{"compound": "Cl3 Co1", "space_group": "C2/m, #12", "system": "freestanding sheet, 3 layers", "method": "LDA", "remark": "doubtful", "directional harmonic mean hole mass ⟨1/m_h*⟩⁻¹ [m₀]": 2.431}